Computed values

We ran r²SCAN on monoclinic NaAg(CN)2 [C2/c] and found that its E_f is 0.0 eV atom⁻¹.